{"formula": "Ba₄AgIn₃", "sg": "P4/mmm, #123", "xc": "r²SCAN", "ΔH_f [eV per atom]": -0.45}